First-principles data

a collision-limit estimate on r2SCAN-D4//PBE0-D3(BJ) run on gas-phase reaction BiCl2(NEtMe) → BiCl2 + NEtMe (remark: not checked against measurements) finished: log10(k∞,max/s⁻¹) at 200 °C = 1.0, log10(k∞,max/s⁻¹) at 300 °C = 4.2, log10(k∞,max/s⁻¹) at 400 °C = 6.5
a collision-limit estimate on CCSD(T)//PBE0-D3(BJ) run on the gas-phase reaction GeMe(OH)3 → GeMe(OH)2 + OH (remark: not checked against measurements) finished: log10(k∞,max/s⁻¹) at 200 °C = -31.3, log10(k∞,max/s⁻¹) at 300 °C = -22.6, log10(k∞,max/s⁻¹) at 400 °C = -16.5
a collision-limit estimate on ωB97M-V//PBE0-D3(BJ) run on gas-phase reaction MnCl2 → MnCl + Cl (remark: not checked against measurements) finished: log10(k∞,max/s⁻¹) at 200 °C = -32.7, log10(k∞,max/s⁻¹) at 300 °C = -24.1, log10(k∞,max/s⁻¹) at 400 °C = -18.0
a collision-limit estimate on ωB97M-V//PBE0-D3(BJ) run on gas-phase reaction AsMe2(vinyl) → AsMe2 + vinyl (remark: not checked against measurements) finished: log10(k∞,max/s⁻¹) at 200 °C = -14.5, log10(k∞,max/s⁻¹) at 300 °C = -8.6, log10(k∞,max/s⁻¹) at 400 °C = -4.5